Calculated properties

r2SCAN+rVV10 gives the reaction As(CH3)3(g) → As(CH3)2* + CH3* (dissociative adsorption; As(CH3)2 goes to the P atom and CH3 to the In atom) at the two atoms of one dimer (bare In and bare P) on adsorbate-free InP(001)-2×4 with mixed dimers (periodic cell with a 2.77 nm² cross section) (remark: charges from the smooth valence density) a Bader charge of the reacting In atom at the transition state of 0.41 e, a Bader charge of the reacting P atom at the transition state of -0.75 e, a Bader charge of the reacting As atom at the transition state of 0.74 e and a Bader charge of the reacting C atom at the transition state of -0.34 e.